Simulation summary

Calculations on Si: the Si(001) surface with 1 B and 2 Ga added, structure a37ada with PBEsol yield a net change in energy since the start of -0.39 eV.